{"compound": "In5AlAs6", "space_group": "P1", "system": "neutral In-on-As antisite (site 5 of 6), 24-atom cell", "method": "r²SCAN", "mean outward displacement of first-shell atoms from the defect site [angstrom]": 0.119, "maximum change in position of a host atom [angstrom]": 0.245}
{"compound": "NbTa3Hf2C6", "space_group": "Pm, No. 6", "system": "neutral hafnium on the tantalum site (HfTa) (site 3 of 3), 24-atom cell", "method": "r²SCAN", "mean outward displacement of first-shell atoms from the defect site [angstrom]": 0.032, "maximum change in position of a host atom [angstrom]": 0.034}
{"compound": "IrO2", "space_group": "Cmmm, No. 65", "system": "neutral oxygen vacancy (VO) (site 2 of 2), under +1% of biaxial strain in the (110) plane, 24-atom cell", "method": "PBEsol", "mean outward displacement of first-shell atoms from the defect site [angstrom]": -0.060, "maximum change in position of a host atom [angstrom]": 0.068}
{"compound": "NaReO4", "space_group": "C2/c", "system": "neutral Na vacancy, 24-atom cell", "method": "r²SCAN", "mean outward displacement of first-shell atoms from the defect site [angstrom]": 0.065, "maximum change in position of a host atom [angstrom]": 0.117}
{"compound": "Sn2S2TeSe", "space_group": "P3m1, No. 156", "system": "neutral tin vacancy (VSn) (site 4 of 4), 36-atom cell", "method": "PBE+D3(BJ)", "mean outward displacement of first-shell atoms from the defect site [angstrom]": -0.141, "maximum change in position of a host atom [angstrom]": 1.156}
{"compound": "SiGe", "space_group": "R3m, No. 160", "system": "neutral germanium on the silicon site (GeSi) (next to 1 Ge and 3 Si), under +0.5% of biaxial strain in the (0001) plane ({111} on the underlying cubic axes), 32-atom cell", "method": "PBEsol", "mean outward displacement of first-shell atoms from the defect site [angstrom]": 0.037, "maximum change in position of a host atom [angstrom]": 0.038}
{"compound": "NiTiGe", "space_group": "Pnma, No. 62", "system": "neutral germanium vacancy (VGe), 24-atom cell", "method": "PBEsol", "mean outward displacement of first-shell atoms from the defect site [angstrom]": -0.126, "maximum change in position of a host atom [angstrom]": 0.197}
{"compound": "Al2Ni2ZrHf", "space_group": "P-62m, No. 189", "system": "neutral nickel vacancy (VNi) (site 3 of 3), 36-atom cell", "method": "PBEsol", "mean outward displacement of first-shell atoms from the defect site [angstrom]": -0.119, "maximum change in position of a host atom [angstrom]": 0.124}
{"compound": "ZnMg4O5", "space_group": "R-3m, No. 166", "system": "neutral magnesium on the zinc site (MgZn), 40-atom cell", "method": "PBEsol", "mean outward displacement of first-shell atoms from the defect site [angstrom]": -0.023, "maximum change in position of a host atom [angstrom]": 0.023}
{"compound": "W4SeTe7", "space_group": "Pm", "system": "neutral W vacancy (site 1 of 4), 24-atom cell", "method": "rVV10", "mean outward displacement of first-shell atoms from the defect site [angstrom]": 0.027, "maximum change in position of a host atom [angstrom]": 0.321}
{"compound": "2H delafossite AlCuO2", "system": "neutral aluminum on the copper site (AlCu), 32-atom cell", "method": "PBEsol", "mean outward displacement of first-shell atoms from the defect site [angstrom]": 0.028, "maximum change in position of a host atom [angstrom]": 0.028}
{"compound": "MoW3S7Se", "space_group": "P3m1, No. 156", "system": "neutral molybdenum vacancy (VMo), 48-atom cell", "method": "PBE+D3(BJ)", "mean outward displacement of first-shell atoms from the defect site [angstrom]": -0.009, "maximum change in position of a host atom [angstrom]": 0.036}
{"compound": "ZnBe3O4", "space_group": "I-42m, No. 121", "system": "neutral beryllium vacancy (VBe) (site 2 of 2), under +0.5% of biaxial strain in the (001) plane, 40-atom cell", "method": "PBEsol", "mean outward displacement of first-shell atoms from the defect site [angstrom]": 0.289, "maximum change in position of a host atom [angstrom]": 0.295}
{"compound": "hexagonal La2O3", "system": "neutral lanthanum vacancy (VLa), 30-atom cell", "method": "PBEsol", "mean outward displacement of first-shell atoms from the defect site [angstrom]": 0.333, "maximum change in position of a host atom [angstrom]": 0.903}
{"compound": "GaInPt", "space_group": "F-43m, No. 216", "system": "neutral platinum vacancy (VPt), 24-atom cell", "method": "PBEsol", "mean outward displacement of first-shell atoms from the defect site [angstrom]": -0.093, "maximum change in position of a host atom [angstrom]": 0.293}
{"compound": "Ge3SiO8", "space_group": "P2/m, No. 10", "system": "neutral germanium vacancy (VGe) (site 2 of 2), 48-atom cell", "method": "r²SCAN", "mean outward displacement of first-shell atoms from the defect site [angstrom]": 0.055, "maximum change in position of a host atom [angstrom]": 0.096}